DFT results

We ran DFT-r2SCAN on rhombohedral Ti-Re compound Ti₆Re [R-3] and found that its total magnetic moment per atom is 0.00 μ_B/atom.
We ran DFT-r2SCAN on orthorhombic Ge1 Mg1 O4 Pd1 [Imma] and found that its total magnetic moment per atom is 0.00 μ_B/atom.